{"formula": "first transition state in the aqueous cleavage of the Si-Cl bond of Si(OSiH3)2(OH)-Cl (a cluster model of SiO2 with leftover Cl) by water (helped by HF)", "case": "3 further explicit waters, etchant at 1 mol/L, associative path; at this point: Si-O forms and H transfer", "xc": "B3LYP-D4/C-PCM", "Si–Cl_LG distance (LG: leaving group) [Å]": 2.173, "imaginary frequency magnitude [cm^-1]": 134, "Si-O distance (forming bond) [Å]": 2.310, "∠(incoming group···central atom–leaving group) [degrees]": 178}
{"formula": "transition state for gas-phase ligand exchange between CrO2Cl2 and Si2H6 to give CrH(O)2Cl and SiH3SiH2Cl", "case": "on the singlet surface", "xc": "ωB97X-D3(BJ)", "Si-Cl distance (forming bond) [Å]": 2.35, "Mayer bond order (MBO) of the Si–Cl bond being formed": 0.60}